Computed values

1. Al2Se3 (Pca21): HSEsol computed Eg^dir 3.47 eV, mass per unit volume 3.64 g/cm^3, formation energy with respect to competing phases 36 meV atom⁻¹; vs experiment: Al2Se3 (defect wurtzite, P63mc): density = 3.91 g/cm³; Al2Se3 (wurtzite, P63mc): band gap = 3.1 eV (298 K)
2. CsSrRu4As4 (P4/mmm): PBEsol net spin moment 0.0 Bohr magnetons per atom
3. orthorhombic CoNa2O3 (#67): r2SCAN enthalpy of formation -1.4 eV atom⁻¹
4. MgPt(OH)6 (R3): r2SCAN+D3 mass per unit volume 4.92 g/cm^3, formation energy with respect to competing phases -7 meV atom⁻¹